At the PBEsol on HSE06 geometries level, Ag on Ga's site in beta-Ga2O3 (C2/m) (charge 0, spin 1, on the Ga site with 6 O at a mean 2.00 Å, about Cs symmetry) shows a net spin on all the Ag atoms of 0.77 electrons, a net spin on all the Ga atoms of 0.02 electrons and a net spin on all the O atoms of 1.20 electrons. At the hybrid DFT (HSE06) level, an Ag substitutional on Ga (Ag(Ga)) in hexagonal GaN (-1 charge state, S = 1/2, near-C3v symmetry) shows a net spin on all the Ag atoms of 0.32 electrons, a net spin on all the Ga atoms of 0.00 electrons and a net spin on all the N atoms of 0.68 electrons.